DFT results

MgZnW2N4 (P-3m1) | DFT (r2SCAN) | Zn 3d PDOS per atom integrated over occupied states: 10 | DOS-weighted average of E − E<sub>VBM</sub> over occupied Zn 3d states: -7.79 eV | W 5d PDOS per atom integrated over occupied states: 4.1 | DOS-weighted average of E − E<sub>VBM</sub> over occupied W 5d states: -4.62 eV | N 2p PDOS per atom integrated over occupied states: 4.4 | DOS-weighted average of E − E<sub>VBM</sub> over occupied N 2p states: -5.25 eV